* porous OSG (SiCOH) network of composition Si27C18O45H54 with three Si atoms for every two methyl groups, reaction Si-O + CH3OH → Si-OCH3 + H-O of one molecule with one Si-O bond, at one 1.61 Å bond picked for a low transition state, with the attacked Si bonded to 4 O, and the leaving O to 2 Si at an angle of 148° to the bond: transition-state theory on r²SCAN+rVV10 (remark: not checked against measurements; the glass is a bond-switching model; no tunnelling or back reaction) log10(A/s⁻¹) at 25 °C (ZPE term included in A) 13.2, log10 rate coefficient (s⁻¹, molecule already at the bond, 400 °C) 4.0, decadic logarithm of the rate in s⁻¹, normalised per bond, with the dissolved molecules in equilibrium with 1 bar of gas at 400 °C -1.3, log10(A/s⁻¹) at 400 °C (ZPE term included in A) 12.2, log10 rate coefficient (s⁻¹, molecule already at the bond, 900 °C) 7.2, decadic logarithm of the rate in s⁻¹, normalised per bond, with the dissolved molecules in equilibrium with 1 bar of gas at 900 °C 1.2
* interstitially incorporated Zn in amorphous Y2O3, mean over cells' lowest sites: DFT-r2SCAN (remark: not checked against measurements; a learned potential made the glass) ε(0/2+) − Ev 2.89 eV
* non-crystalline In-Zn oxide of metal composition In:Zn = 2:1, In atom (bonded to 5 O and 1 H; to 5 O without the defect; 1.93 Å from the defect) at an O vacancy with one H 2.5 Å away (charge -1; as H on metal; the missing O was bonded to 4 In; the metals nearest to the vacant site are In at 1.6 Å, In at 1.9 Å, In at 2.4 Å, In at 2.6 Å and Zn at 3.6 Å): DFT-r2SCAN (remark: not checked against measurements; a learned potential made the glass; it may ionize in a larger cell; metals trap two of the electrons, and in HSE06 such forms are almost never as stable as charge +1; without the cell's charged background, about 0.2 eV higher per unit of positive charge; with the core hole its sign may differ) initial-state chemical shift of the In 1s binding energy from its mean in the defect-free film 0.07 eV, initial-state chemical shift of the In 1s XPS binding energy from the same atom's defect-free value -0.29 eV
* Pt/V(110), single adatom at a close-packed step: DFT-PBEsol (remark: the same calculation in r2SCAN+rVV10 missed its lab check on metal adatoms) adatom adsorption energy at the lower step edge, referenced to the isolated atom (negative if bound) -8.013 eV